Calculated properties

DFT-r2SCAN run on RhPt2Zn3 (P4/mmm) finished: ΔE_f = -0.6 eV per atom